First-principles data

1. Cd2Pb3SnS6 [P3m1]: HSE06 volume per atom 24.0 Å³/atom
2. PbNb2S6 [P-31m]: PBEsol volume per atom 22.9 Å³/atom